DFT-r2SCAN predicts that TiNb2Ni4Pt3 [Cm] has a formation energy from the elements of -0.56 eV per atom.
r²SCANh predicts that KNiCl3 [Imma] has a computed band gap of 3.32 eV.